{"compound": "C7H3IN4", "space_group": "P21, #4", "system": "at 1.5 GPa", "method": "optB86b-vdW", "computed E_g (direct) [eV]": 2.482}
{"compound": "Mg2C3", "space_group": "Pnnm", "system": "+1% biaxial strain in the (001) plane", "method": "HSE06 hybrid DFT", "computed band-gap energy [eV]": 2.3}
{"compound": "C18H14O2Se2", "space_group": "P-1", "system": "at 4 GPa", "method": "rVV10", "remark": "without LO-TO splitting", "maximum zone-center phonon frequency (no LO-TO splitting) [cm^-1]": 3140}
{"compound": "Sr2ScNbO6", "space_group": "P4/mbm, #127", "method": "DFT (PBEsol)", "E_f [eV per atom]": -3.2}